crystal; symmetry; system; theory; remark; conduction band minimum below the vacuum level [eV]; measured
tetragonal strontium trisulfide; P-42₁m, No. 113; (1 0 0) surface, 13.3 Å film; HSE06 hybrid DFT; -; 3.42; -
LuCuSi; P63/mmc; (11-20) surface, 4.1 Å film; N12; -; 3.56; -
tetragonal ordered GaP₀.₈Sb₀.₂; I-4, No. 82; (1 0 0) surface, 17.6 Å film; GGA-PBEsol; -; 3.72; -
PbFAt; P4/nmm; sheet, 2 layers; HSE06 hybrid DFT; -; 4.03; -
hexagonal SrAs₂O₆; P6₃/mcm, No. 193; (10-11) surface, 7.9 Å film; r2SCAN meta-GGA; -; 3.56; -
orthorhombic red lead; Pbam, No. 55; (1 0 0) surface, 17.0 Å film; DFT-LDA; -; 5.23; -
monoclinic TlGeF₂Br; P2₁/m, No. 11; 2D slab, 2 layers; TM; doubtful: the cell may not be fully relaxed; 3.24; -
rhombohedral RbIrTe₂; R-3m, No. 166; (11-20) surface, 10.3 Å film; DFT-LDA; -; 3.37; -
Ba4CaTe5; -; (11-20) film, about 10 Å thick ({110} on the underlying cubic axes), with Sr for the outermost Ba; DFT-LDA; -; 2.43; -
trigonal RbKZn₂P₂; P-3m1, No. 164; (11-20) surface, 10.1 Å film; HSE06 hybrid DFT; -; 2.21; -
BaMnP2Se8; P-3; (10-10) surface, 10.5 Å film; GGA-PBEsol; -; 5.15; -
ZnO; Pbca; (001) surface, 8.4 Å film; r²SCAN+D4; -; 4.52; ZnO (P63mc): electron affinity 4.3 eV